First-principles data

PW91 gives RuRhTi2 [P4/mmm] (remark: doubtful: it includes the strain energy of another functional's geometry) a formation energy of -0.74 eV atom⁻¹.

r2SCAN predicts that MgAl [R-3m] has a lowest zone-center optical phonon frequency (negative if imaginary) of 161.0 cm-1.

SevenNet-l3i5 (machine-learned potential) gives InGa2AlO6 [Cm] a bulk modulus B of 146 GPa.

PBEsol predicts that SrZrNi4P4 [C2/m] (-1.5% biaxial strain in the (100) plane) has a largest Sr–ligand distance in the first coordination shell of 3.057 Å and an out-of-plane strain normal to (100) of 1.291 %.

LDA predicts that MgMnAs2 [R3m] (on the lattice of MgIrAs2) has a net magnetization of 0.65 μ_B/atom.

PBE gives hexagonal lithium iodate (+2% isotropic strain within the (0001) plane) an out-of-plane strain normal to (0001) of -0.015 %.

r2SCAN predicts that TiV2NbO8 [Cmmm] has a largest Ti–ligand distance in the first coordination shell of 1.954 Å.

PBEsol predicts that RuIrCo2 [P4/mmm] (remark: without LO-TO splitting) has a highest phonon wavenumber at q = 0 (without LO–TO splitting) of 230 cm-1.

revPBE predicts that TiCoIrAl [Pmmm] has a density of electronic states g(E) within roughly 0.2 eV on either side of the Fermi level of 0.582 states/eV per atom and a Fermi velocity averaged over the Fermi surface of 3.469 10⁵ m/s.

SCAN gives InAl3O6 [R3] a mean atomic volume of 9.4 A^3/atom.

GW (G0W0@PBE) gives C [Fd-3m] (+0.5% biaxial strain in the (111) plane) a computed bandgap energy of 5.52 eV. Experimentally, unstrained C (diamond, Fd-3m) has a band gap of 5.3 eV (0 K).

r2SCAN predicts that AuCu5Sn6 [P-3m1] (pressure: 4 GPa) has a ΔV/V0 of -3.984 %.